{"formula": "TbFe4Au", "sg": "F-43m", "xc": "PBEsol+SOC", "density of electronic states g(E) within roughly 0.2 eV on either side of the Fermi level [states/eV per atom]": 1.869, "highest spin magnetic moment among all atomic sites [μB]": 5.736, "magnitude of the largest atomic orbital magnetic moment [μB]": 1.367}
{"formula": "trigonal Cr3Mo4Nb2", "sg": "P-3m1, no. 164", "xc": "DFT (PBEsol)", "density of electronic states g(E) within roughly 0.2 eV on either side of the Fermi level [states/eV per atom]": 0.569}
{"formula": "Nb3MoAs6", "sg": "Cm", "case": "at 6 GPa", "xc": "r2SCAN meta-GGA", "density of electronic states g(E) within roughly 0.2 eV on either side of the Fermi level [states/eV per atom]": 0.328}
{"formula": "monoclinic MoPtS6V", "sg": "Cm, no. 8", "case": "fixed PtVMoSe6 cell", "xc": "r2SCAN+rVV10", "density of electronic states g(E) within roughly 0.2 eV on either side of the Fermi level [states/eV per atom]": 0.416}
{"formula": "TiCrIrZn", "sg": "F-43m", "case": "-1% uniaxial strain along [001]", "xc": "PBEsol+SOC", "density of electronic states g(E) within roughly 0.2 eV on either side of the Fermi level [states/eV per atom]": 0.274, "highest spin magnetic moment among all atomic sites [μB]": 2.794, "magnitude of the largest atomic orbital magnetic moment [μB]": 0.043}
{"formula": "orthorhombic InSSbTe2", "sg": "Imm2, no. 44", "xc": "OFR2", "density of electronic states g(E) within roughly 0.2 eV on either side of the Fermi level [states/eV per atom]": 0.480}
{"formula": "cubic LaP2", "sg": "Fm-3m, no. 225", "xc": "r2SCAN meta-GGA", "density of electronic states g(E) within roughly 0.2 eV on either side of the Fermi level [states/eV per atom]": 1.026, "average electron speed at the Fermi level [10⁵ m/s]": 5.393}
{"formula": "hexagonal Ni3PdSi2", "sg": "P-6m2, no. 187", "case": "fixed CoNi3Si2 cell", "xc": "TM", "density of electronic states g(E) within roughly 0.2 eV on either side of the Fermi level [states/eV per atom]": 0.520}
{"formula": "tetragonal Mg2MnSc2", "sg": "I4/mmm, no. 139", "xc": "PBEsol+SOC", "density of electronic states g(E) within roughly 0.2 eV on either side of the Fermi level [states/eV per atom]": 0.822, "highest spin magnetic moment among all atomic sites [μB]": 1.138, "magnitude of the largest atomic orbital magnetic moment [μB]": 0.010}
{"formula": "tetragonal GaGeSiY", "sg": "P4/mmm, no. 123", "xc": "HISS+SOC", "remark": "doubtful: the k-mesh, or the interpolation on it, may be too coarse", "density of electronic states g(E) within roughly 0.2 eV on either side of the Fermi level [states/eV per atom]": 0.368}
{"formula": "MnNi3S4", "sg": "P-43m", "xc": "optB88-vdW+SOC", "density of electronic states g(E) within roughly 0.2 eV on either side of the Fermi level [states/eV per atom]": 0.545}
{"formula": "CaLaZn", "sg": "I4mm", "xc": "DFT-LDA", "density of electronic states g(E) within roughly 0.2 eV on either side of the Fermi level [states/eV per atom]": 0.812, "average electron speed at the Fermi level [10⁵ m/s]": 2.920}